## indium gallium zinc oxide (ZnInGaO4) (R3m, #160), W_In defect, ordered structure, charge state +2, 1 unpaired electron
HSE06 (partly with r2SCAN force constants) + T-matrix results
remark: not checked against measurements; the defect's scattering is probably a little low; a charged defect's resonance can depend on the cell's size; leaves out scattering by the defect's spin or reorientation; the change in the bonds probably reaches beyond the atoms calculated; the real, disordered material conducts heat much less well
lowest resonant phonon-scattering frequency (sharp or broad, from the scattering phase shifts): 2.2 THz

## inward diffusive transport of O at the mixed Al–Ir termination of IrAl(110), most weakly bound O adatom at a coverage of 5.9 atoms/nm² (3 per cell), the rest remaining adsorbed, from its most stable surface site to its most stable subsurface site within 2.15 Å of the surface
rev-vdW-DF2 results
remark: not checked against measurements; the saddle leads to a state with another adatom moved
overall barrier (without zero-point energy): 2.67 eV

## the aqueous oxidation of the Si-H bond of Si(GeH3)3-H (a cluster model of SiGe) by H2O2 with HCl, 3 further explicit waters, etchant at 1 mol/L, its parts already together, one-step oxidation
ωB97M-V/SMD//B3LYP-D4 results
remark: this method missed its lab check; probably too high, as this functional overestimates saddles with a long O-O bond
Gibbs energy barrier at 25 °C (largest rise from the reactants or any minimum reached first): 138.5 kJ/mol
log10 of the Eyring rate per bond in s⁻¹ (25 °C, 1 mol/L of preassociated etchant): -11.5

## rutile tin dioxide (P4_2/mnm, #136), C_O defect, total magnetization 0 μB (charge +4) and 1 μB (charge +3), defect in a metastable atomic configuration at charges +4 and +3
DFT (r2SCAN) results
remark: it has rearranged away from the named sites; one charge is never the lowest (negative U); the same atoms are lower as another defect; such barriers missed their lab check, and real ones can be far lower
classical capture barrier from the configuration-coordinate curves (hole capture at charge +3): 0.02 eV

## MoSi2 (I4/mmm), In migration by the interstitial mechanism
DFT (r2SCAN) results
Bader charge of In (at the transition state): -0.59 e
magnetic moment of In (at the transition state): 0 μB
relaxation volume (at the transition state): 32.0 Å³
shortest In-Si distance (at the transition state): 2.34 Å
shortest In-Mo distance (at the transition state): 2.62 Å

## amorphous indium gallium oxide with an atomic In:Ga ratio of 3:1, In atom (bonded to 6 O; 3.38 Å from the defect) at an O vacancy with one H 3.2 Å away (charge -1; as H on metal; the missing O was bonded to 4 In; the metals nearest to the vacant site are In at 1.8 Å, In at 1.8 Å, In at 2.4 Å, In at 3.8 Å and In at 3.8 Å)
DFT (r2SCAN) results
remark: not checked against measurements; a learned potential made the glass; metals trap two of the electrons, and in HSE06 such forms are almost never as stable as charge +1; without the cell's charged background, about 0.2 eV higher per unit of positive charge; with the core hole its sign may differ
initial-state In 1s binding-energy shift (relative to its element's mean in the defect-free film): -0.21 eV
initial-state In 1s binding-energy shift (relative to the same atom without the defect): -0.13 eV

## fluorinated wurtzite-phase ZnO(10-10) carrying 11.9 F/nm², F atom (bonded to Zn of the surface) of reacted ClF3 (split into ClF2 (on O and Zn) and F (on Zn)), surface coverage 0.75 nm⁻²
HSE06 ΔSCF on r2SCAN+rVV10 geometries results
remark: its lab check passed, but had no case like this; the surface is metastable, as it has a lower form; other products may be lower
core-level F 1s binding energy (from the vacuum level of the adsorbate-free surface, calibrated to one measured line): 690.14 eV

## OH-treated Ga dangling bond (N3 back-bonded) near the SiO2/GaN interface on the polar faces, depth 0.7 Å in the GaN, Ga-polar (0001) face against SiO2, interface 1
hybrid DFT (HSE06) results
remark: one site in one model; the site was built around H, so may be tight; a lower structure may be missing; the passivant also bonds to other atoms; its depth differs with its charge; not checked against measurements
passivation reaction energy (negative if exothermic) exchanging atoms with O2 molecules and H2 molecules (Fermi level at mid-gap of GaN): -2.72 eV
passivation reaction energy (negative if exothermic) from H2O, releasing 1/2 H2 (Fermi level at mid-gap of GaN): -0.11 eV